Lu4NbV3Si4 [I-42m] by DFT-PBEsol (remark: without LO-TO splitting) -> top zone-centre optical mode 364 cm⁻¹
cubic Al<sub>4</sub>MgY [F-43m] by DFT-PBEsol -> volume 19 Å³ per atom
MgZnTe2 [P-4m2], +2.4% uniaxial strain along [001] by DFT-r2SCAN -> mean phonon thermal conductivity κ<sub>ph</sub> at a temperature of 300 K 11.98 W m⁻¹ K⁻¹, κ<sub>lat</sub> ⊥ c at 300 K 12.36 W m⁻¹ K⁻¹, κ<sub>L</sub> along the c axis at 300 K 11.21 W m⁻¹ K⁻¹, orientation-averaged phonon thermal conductivity at 300 K for isotopically pure material 12.49 W m⁻¹ K⁻¹
rhombohedral MgGa<sub>2</sub>Se<sub>4</sub> (magnesium gallium selenide) [R-3m] by PET-OMat-S+D3(BJ) (machine-learned potential) -> volume 24 Å³ per atom
triclinic InScTeS<sub>5</sub> [P1] by PET-MAD-S 1.6 (machine-learned potential) -> volume 28 Å³ per atom
trigonal Sn<sub>3</sub>HfS<sub>3</sub>Se<sub>5</sub> [P3m1] by DFT (LDA) -> average electron effective mass 0.45 mₑ
trigonal Zn<sub>4</sub>S<sub>3</sub>Te [P3m1] by DFT-PBEsol -> enthalpy of formation -0.7 eV per atom
Si4GeC3 [Cm] by DFT-HSE06 -> electronic density of states near the Fermi level (within about 0.4 eV) 0.134 states/eV per atom, excess enthalpy over a mechanical mixture of C2/m SiGe and C2/m SiC 120.8 meV atom⁻¹
cubic Cu<sub>3</sub>HfS<sub>4</sub> [P-43m] by PET-MAD-S 1.6 (machine-learned potential) -> volume 21 Å³ per atom
orthorhombic AlAg<sub>2</sub>F<sub>5</sub> [Immm] by DFT-PBEsol -> volume 13 Å³ per atom
tetragonal ScSbSe [P4/nmm] by N12 -> volume 23 Å³ per atom
LaSc2In2N5 [Imm2] by DFT-HSE06 -> calculated electronic band gap 1.8 eV
tetragonal SnLaN [P4/nmm] by DFT-r2SCAN -> enthalpy of formation -0.8 eV per atom
hexagonal AlTi<sub>2</sub> [P6<sub>3</sub>/mmc] by AM05 -> volume 16 Å³ per atom
triclinic In<sub>2</sub>Se<sub>5</sub>S [P1], uniaxial [001] strain of +2%, laterally clamped by DD-r²SCANH -> calculated minimum direct energy gap 1.708 eV
tetragonal Ga<sub>3</sub>CuAs<sub>2</sub>Te<sub>2</sub> [P-4m2], -0.5% biaxial strain parallel to (110) by DFT-PBEsol (remark: without LO-TO splitting) -> top zone-centre optical mode 254 cm⁻¹
tetragonal Ga<sub>2</sub>MgSiN<sub>4</sub> [I-42m] by r²SCAN+D3(BJ)-ATM -> calculated electronic band gap 3.4 eV
trigonal ScCaAgF<sub>6</sub> [P3] by DFT-r2SCAN -> Voigt–Reuss–Hill shear modulus 41.06 GPa, aggregate Young's modulus Y (VRH) 109.2 GPa, C<sub>11</sub> 150.3 GPa, C<sub>12</sub> 76.76 GPa, C<sub>13</sub> 87.17 GPa
CuAl2-type Ta2Ni [I4/mcm], +2% biaxial strain in the (100) plane by DFT-r2SCAN (remark: without LO-TO splitting) -> top zone-centre optical mode 317 cm⁻¹
tetragonal CaLiBN<sub>2</sub> [I-4m2] by DFT (LDA) (remark: doubtful) -> m<sub>h</sub>* (harmonic average over directions) 3.294 mₑ
2H-barium nickelate, -0.75% biaxial strain parallel to (10-10) by DFT-PBEsol (remark: doubtful) -> average high-frequency dielectric constant 6.340, orientationally averaged refractive index in the long-wavelength limit 2.518
ZnS [R-3m] by HSE06+D3(BJ) -> maximum phonon frequency at Γ (simulation cell) 374.9 cm⁻¹
orthorhombic LiRbBr<sub>2</sub> [Immm], under 3 GPa pressure by DFT-PBEsol (remark: without LO-TO splitting) -> top zone-centre optical mode 427 cm⁻¹
tetragonal Be<sub>2</sub>SSe [P-4m2], uniaxially strained by +0.8% along [110] by CHGNet 0.3.0 (machine-learned potential) -> strain energy 0.162 meV atom⁻¹, axial stress under uniaxial loading (tensile positive) 0.361 GPa